binary-encounter-Bethe (BEB) theory on G0W0 levels//ωB97X-D3(BJ) predicts that gaseous TaCl3(OH) (name: trichloro(hydroxo)tantalum) (remark: not checked against measurements) has a Maxwellian-averaged ionization rate coefficient at an electron temperature of 2 eV of 5.2e-16 m³/s, a Maxwellian-averaged ionization rate coefficient at an electron temperature of 3 eV of 3.8e-15 m³/s, a Maxwellian-averaged ionization rate coefficient at an electron temperature of 5 eV of 2.4e-14 m³/s and a Maxwellian-averaged ionization rate coefficient at an electron temperature of 10 eV of 1.2e-13 m³/s. binary-encounter-Bethe (BEB) theory on G0W0 levels//ωB97X-D3(BJ) gives gaseous Fe(C4H6)(CO)3 (name: (butadiene)tricarbonyliron) (remark: not checked against measurements) a Maxwellian-averaged ionization rate coefficient at an electron temperature of 2 eV of 6.6e-16 m³/s, a Maxwellian-averaged ionization rate coefficient at an electron temperature of 3 eV of 4.5e-15 m³/s, a Maxwellian-averaged ionization rate coefficient at an electron temperature of 5 eV of 2.7e-14 m³/s and a Maxwellian-averaged ionization rate coefficient at an electron temperature of 10 eV of 1.4e-13 m³/s. binary-encounter-Bethe (BEB) theory on G0W0 levels//ωB97X-D3(BJ) gives gaseous SiHBr3 (name: tribromosilane) (remark: not checked against measurements) a Maxwellian-averaged ionization rate coefficient at an electron temperature of 2 eV of 4e-16 m³/s, a Maxwellian-averaged ionization rate coefficient at an electron temperature of 3 eV of 3.7e-15 m³/s, a Maxwellian-averaged ionization rate coefficient at an electron temperature of 5 eV of 2.5e-14 m³/s and a Maxwellian-averaged ionization rate coefficient at an electron temperature of 10 eV of 1.2e-13 m³/s. binary-encounter-Bethe (BEB) theory on G0W0 levels//ωB97X-D3(BJ) predicts that gaseous In(C5Me5)Me (name: methyl(pentamethylcyclopentadienyl)indium) (remark: not checked against measurements) has a Maxwellian-averaged ionization rate coefficient at an electron temperature of 2 eV of 2.4e-15 m³/s, a Maxwellian-averaged ionization rate coefficient at an electron temperature of 3 eV of 1.3e-14 m³/s, a Maxwellian-averaged ionization rate coefficient at an electron temperature of 5 eV of 6.3e-14 m³/s and a Maxwellian-averaged ionization rate coefficient at an electron temperature of 10 eV of 2.8e-13 m³/s. binary-encounter-Bethe (BEB) theory on Hartree-Fock orbitals with an ωB97M-V threshold predicts that gaseous Ti(NH2)3 (name: triamidotitanium) (remark: not checked against measurements) has a Maxwellian-averaged ionization rate coefficient at an electron temperature of 2 eV of 5.4e-16 m³/s, a Maxwellian-averaged ionization rate coefficient at an electron temperature of 3 eV of 3.3e-15 m³/s, a Maxwellian-averaged ionization rate coefficient at an electron temperature of 5 eV of 1.8e-14 m³/s and a Maxwellian-averaged ionization rate coefficient at an electron temperature of 10 eV of 8.4e-14 m³/s. binary-encounter-Bethe (BEB) theory on G0W0 levels//ωB97X-D3(BJ) gives gaseous MoOClI (name: chloroiodooxomolybdenum) (remark: not checked against measurements) a Maxwellian-averaged ionization rate coefficient at an electron temperature of 2 eV of 5e-16 m³/s, a Maxwellian-averaged ionization rate coefficient at an electron temperature of 3 eV of 4e-15 m³/s, a Maxwellian-averaged ionization rate coefficient at an electron temperature of 5 eV of 2.4e-14 m³/s and a Maxwellian-averaged ionization rate coefficient at an electron temperature of 10 eV of 1.2e-13 m³/s. binary-encounter-Bethe (BEB) theory on G0W0 levels//ωB97X-D3(BJ) gives gaseous TaCl5(py) (name: pentachloro(pyridine)tantalum) (remark: not checked against measurements) a Maxwellian-averaged ionization rate coefficient at an electron temperature of 2 eV of 7.6e-16 m³/s, a Maxwellian-averaged ionization rate coefficient at an electron temperature of 3 eV of 6.9e-15 m³/s, a Maxwellian-averaged ionization rate coefficient at an electron temperature of 5 eV of 4.8e-14 m³/s and a Maxwellian-averaged ionization rate coefficient at an electron temperature of 10 eV of 2.5e-13 m³/s. binary-encounter-Bethe (BEB) theory on G0W0 levels//ωB97X-D3(BJ) predicts that gaseous BCl2(Me-amd) (name: dichloro(N,N'-dimethylacetamidinato)borane) (remark: not checked against measurements) has a Maxwellian-averaged ionization rate coefficient at an electron temperature of 2 eV of 6e-16 m³/s, a Maxwellian-averaged ionization rate coefficient at an electron temperature of 3 eV of 4.9e-15 m³/s, a Maxwellian-averaged ionization rate coefficient at an electron temperature of 5 eV of 3.2e-14 m³/s and a Maxwellian-averaged ionization rate coefficient at an electron temperature of 10 eV of 1.7e-13 m³/s. binary-encounter-Bethe (BEB) theory on G0W0 levels//ωB97X-D3(BJ) gives gaseous ZrCp2 (name: bis(cyclopentadienyl)zirconium) (remark: not checked against measurements) a Maxwellian-averaged ionization rate coefficient at an electron temperature of 2 eV of 4.6e-15 m³/s, a Maxwellian-averaged ionization rate coefficient at an electron temperature of 3 eV of 1.9e-14 m³/s, a Maxwellian-averaged ionization rate coefficient at an electron temperature of 5 eV of 7.4e-14 m³/s and a Maxwellian-averaged ionization rate coefficient at an electron temperature of 10 eV of 2.8e-13 m³/s. binary-encounter-Bethe (BEB) theory on G0W0 levels//ωB97X-D3(BJ) predicts that gaseous BCl2(OMe) (name: dichloro(methoxy)borane) (remark: not checked against measurements) has a Maxwellian-averaged ionization rate coefficient at an electron temperature of 2 eV of 1.6e-16 m³/s, a Maxwellian-averaged ionization rate coefficient at an electron temperature of 3 eV of 1.7e-15 m³/s, a Maxwellian-averaged ionization rate coefficient at an electron temperature of 5 eV of 1.4e-14 m³/s and a Maxwellian-averaged ionization rate coefficient at an electron temperature of 10 eV of 8e-14 m³/s. binary-encounter-Bethe (BEB) theory on G0W0 levels//ωB97X-D3(BJ) predicts that gaseous SbClBr (name: bromochloroantimony) (remark: not checked against measurements) has a Maxwellian-averaged ionization rate coefficient at an electron temperature of 2 eV of 5.5e-16 m³/s, a Maxwellian-averaged ionization rate coefficient at an electron temperature of 3 eV of 4e-15 m³/s, a Maxwellian-averaged ionization rate coefficient at an electron temperature of 5 eV of 2.3e-14 m³/s and a Maxwellian-averaged ionization rate coefficient at an electron temperature of 10 eV of 1.1e-13 m³/s. binary-encounter-Bethe (BEB) theory on G0W0 levels//ωB97X-D3(BJ) gives gaseous ZrBr4 (name: zirconium tetrabromide) (remark: not checked against measurements) a Maxwellian-averaged ionization rate coefficient at an electron temperature of 2 eV of 5.7e-16 m³/s, a Maxwellian-averaged ionization rate coefficient at an electron temperature of 3 eV of 5.2e-15 m³/s, a Maxwellian-averaged ionization rate coefficient at an electron temperature of 5 eV of 3.4e-14 m³/s and a Maxwellian-averaged ionization rate coefficient at an electron temperature of 10 eV of 1.7e-13 m³/s. binary-encounter-Bethe (BEB) theory on G0W0 levels//ωB97X-D3(BJ) gives gaseous PMe3 (name: trimethylphosphine) (remark: not checked against measurements) a Maxwellian-averaged ionization rate coefficient at an electron temperature of 2 eV of 4.8e-16 m³/s, a Maxwellian-averaged ionization rate coefficient at an electron temperature of 3 eV of 3.4e-15 m³/s, a Maxwellian-averaged ionization rate coefficient at an electron temperature of 5 eV of 2.1e-14 m³/s and a Maxwellian-averaged ionization rate coefficient at an electron temperature of 10 eV of 1e-13 m³/s. binary-encounter-Bethe (BEB) theory on G0W0 levels//ωB97X-D3(BJ) predicts that gaseous GaClI2 (name: chlorodiiodogallium) (remark: not checked against measurements) has a Maxwellian-averaged ionization rate coefficient at an electron temperature of 2 eV of 6.4e-16 m³/s, a Maxwellian-averaged ionization rate coefficient at an electron temperature of 3 eV of 5.1e-15 m³/s, a Maxwellian-averaged ionization rate coefficient at an electron temperature of 5 eV of 3e-14 m³/s and a Maxwellian-averaged ionization rate coefficient at an electron temperature of 10 eV of 1.4e-13 m³/s. binary-encounter-Bethe (BEB) theory on G0W0 levels//ωB97X-D3(BJ) gives gaseous SiH2(C2H4) (name: (ethylene)dihydridosilicon) (remark: not checked against measurements) a Maxwellian-averaged ionization rate coefficient at an electron temperature of 2 eV of 3.2e-16 m³/s, a Maxwellian-averaged ionization rate coefficient at an electron temperature of 3 eV of 2.5e-15 m³/s, a Maxwellian-averaged ionization rate coefficient at an electron temperature of 5 eV of 1.5e-14 m³/s and a Maxwellian-averaged ionization rate coefficient at an electron temperature of 10 eV of 7.6e-14 m³/s. binary-encounter-Bethe (BEB) theory on Hartree-Fock orbitals with an ωB97M-V threshold predicts that gaseous Pt(OH)(hfac) (name: (hexafluoroacetylacetonato)(hydroxo)platinum) (remark: not checked against measurements) has a Maxwellian-averaged ionization rate coefficient at an electron temperature of 2 eV of 2.5e-16 m³/s, a Maxwellian-averaged ionization rate coefficient at an electron temperature of 3 eV of 2.2e-15 m³/s, a Maxwellian-averaged ionization rate coefficient at an electron temperature of 5 eV of 1.6e-14 m³/s and a Maxwellian-averaged ionization rate coefficient at an electron temperature of 10 eV of 1e-13 m³/s.